First-principles data

* tetragonal Nd2Ni4AlSi3 [P-4m2]: GGA-PBEsol formation energy -0.8 eV/atom
* monoclinic AlGaTeSSe [Pc], strained +1.12% in shear between [100] and [010]: GLLB-SC hole mass (harmonic mean over directions) 0.581 m_e